Task: estimate the r²SCAN result for CuPaGe [P-6m2, No. 187].
Answer: atomic volume 18.9 Å^3/atom

Task: estimate the r2SCAN+rVV10 shifted to the HSE06 gap result for TlBe2NpCl8 [R-3].
Answer: photon energy hν at the 1 per micron onset of direct absorption 4.96 eV, calculated absorption onset relative to the band gap 1.12 eV, photon energy hν at the 10 per micron onset of direct absorption 5.17 eV, α_direct at λ = 589 nm 0.00 per μm and limiting efficiency of a 0.5-micrometre-thick solar cell based on the direct absorption spectrum 0.0 %

Q: What does r²SCAN give for Au6NiMg5 [Immm, No. 71]?
A: The calculated energy gap is 0.00 eV.

Task: estimate the r2SCAN+rVV10 shifted to the HSE06 gap result for Ga2ZrI6 [R-3].
Answer: refractive index in the long-wavelength limit 2.70, clamped-ion dielectric permittivity ε(∞) 7.28, 589 nm refractive index 3.03, static electronic birefringence 0.468, birefringence value (Δn) at λ = 589 nm 0.786 and photon energy hν at the 1 per micron onset of direct absorption 1.72 eV

Task: estimate the r²SCAN result for GdNi4B [P6/mmm].
Answer: atomic volume 12.3 Å^3/atom

Task: estimate the r2SCAN+rVV10 shifted to the HSE06 gap result for TlCuBr5 [C2/c].
Answer: photon energy hν at the 10 per micron onset of direct absorption 1.69 eV and limiting efficiency of a 0.5-micrometre-thick solar cell based on the direct absorption spectrum 23.4 %

Q: What does r²SCAN give for Zn6YSr2 [P6/mmm, No. 191]?
A: The ε_2^inter(0.5 eV) is 50, the ε_2^inter(0.75 eV) is 32, the ε_2^inter(1 eV) is 27, the ε_2^inter(1.25 eV) is 23, the ε_2^inter(1.5 eV) is 15 and the ε_2^inter(2 eV) is 7.1.

Task: estimate the r²SCAN result for Au6La2Sr [P6/mmm, No. 191].
Answer: unscreened Drude plasma frequency ħω_p 4.47 eV, minimum Drude plasma frequency over polarization directions 3.56 eV, lowest-energy plasmon 11.38 eV, negative of the ratio of the real to the imaginary part of the permittivity at 633 nm 0.60, α_s (opaque sample) 41 % and visible light transmission (VLT) through a 10 nm film 44 %

Q: What does HSE06 give for NaBaY(BO3)2 [R-3]?
A: The calculated min. direct gap is 5.63 eV and the calculated E_g^SOC is 5.63 eV.

Q: What does r²SCAN give for BiZr2S [R3m, No. 160]?
A: The minimum Zr–S interatomic distance is 2.56 Å and the minimum Zr–Bi interatomic distance is 3.04 Å.

Q: What does HSE06 give for NH4NaS [R-3m]?
A: The calculated min. direct gap is 4.32 eV and the calculated E_g^SOC is 4.12 eV.

Task: estimate the r²SCAN result for Fe3WSc2 [P6_3/mmc, No. 194].
Answer: B_0 123 GPa

Task: estimate the r²SCAN result for Mg2Ir3PtSi4 [P-4m2].
Answer: G-modulus 53.0 GPa, Young's modulus 145 GPa, Poisson's ratio ν 0.36, theoretical density 9.80 g cm⁻³, K 176 GPa and A^U 0.62

Task: estimate the r2SCAN+rVV10 result for InZnLaSe3 [P2_1/m, No. 11].
Answer: m_h* along [10−1] 0.60 mₑ, hole effective mass along the b axis 0.88 mₑ and hole effective mass m_h* at 14° to the [101] axis 3.3 mₑ

Task: estimate the r²SCAN result for Pd3HfSc2 [Cmmm, No. 65].
Answer: g(E_F) 0.73 per eV per atom

Task: estimate the r²SCAN result for CoLiGe [P4/nmm, No. 129].
Answer: ⟨q_Bader⟩(Li) 0.87 e, ⟨q_Bader⟩(Co) -0.29 e and ⟨q_Bader⟩(Ge) -0.58 e